Calculations on the neutral niobium vacancy in cubic Nb$_6$MoSn (#200) (pure-element reservoirs, 32-atom supercell) with MACE-MPA-0 (machine-learned potential) yield an energy of formation of 2.78 eV.
With DFT (PBEsol), we obtain for the neutral tin vacancy in tetragonal NaBaAgSnS$_4$ (#82) (pure-element reservoirs, 32-atom supercell) an energy of formation of 4.91 eV.
Calculations on the neutral arsenic vacancy (site 3 of 4) in trigonal GaAl$_5$As$_4$Sb$_2$ (#156) (pure-element reservoirs, 48-atom supercell) with DFT-LDA (remark: doubtful: it includes the strain energy of another functional's geometry) yield an energy of formation of 3.93 eV.
Calculations on the neutral rhodium vacancy (site 2 of 2) in tetragonal HfNbRh$_6$ (#123) (pure-element reservoirs, 32-atom supercell) with DFT (PBEsol) yield an energy of formation of 2.88 eV.